* tetragonal Sr$_5$TeSe$_4$ (space group I4/m, No. 87): r2SCAN+rVV10 bulk-to-shear modulus ratio 1.53, v$_l$ 4.23 km s⁻¹, transverse sound velocity 2.50 km s⁻¹, average sound velocity 2.77 km s⁻¹, Debye characteristic temperature 261 K, κ$_L$,min 0.51 W/(m·K)
* YNiIn4 (space group Cmcm): r²SCAN formation energy from the elements -0.41 eV per atom
* orthorhombic AgAl$_{11}$O$_{17}$ (space group Ama2, No. 40): r²SCAN calculated smallest valence-to-conduction band separation at the same k-point 3.73 eV
* triclinic C$_{10}$H$_8$CoN$_2$O$_6$V$_2$ (space group P$\bar{1}$, No. 2): r2SCAN+rVV10 principal component of the electric field gradient at the cobalt site -14.5 ×10²¹ V/m², η of the EFG at Co 0.18, Co quadrupolar coupling magnitude 147 MHz, frequency of the uppermost Co NQR line 31.4 MHz
* tetragonal RbNa$_2$SbO$_4$ (space group I$\bar{4}$2m, No. 121): r2SCAN shifted to the HSE06 gap direct absorption onset at α = 1 μm⁻¹ 4.52 eV, calculated offset of the absorption onset above the band gap 0.03 eV, direct absorption onset at α = 10 μm⁻¹ 4.93 eV, direct absorption coefficient at 589 nm 0.00 per μm, theoretical maximum power conversion efficiency of a 0.5 μm thick solar cell from direct absorption 0.0 %
* ScPdPtCu (space group I-4m2): r²SCAN density of states at the Fermi level with spin-orbit coupling 0.27 per eV per atom
* CH3NH3SnBr3 (space group Pm): r2SCAN+rVV10 n(Sn 5p) per atom summed over filled states 1.3, occupied Sn 5p band center relative to the valence band maximum -4.37 eV, n(C 2p) per atom summed over filled states 3.1, occupied C 2p band center relative to the valence band maximum -7.19 eV, n(Br 4p) per atom summed over filled states 5.5, occupied Br 4p band center relative to the valence band maximum -3.52 eV
* orthorhombic RhPt$_6$Cu$_5$ (space group Immm, No. 71): r²SCAN V/N 13.7 Å³/atom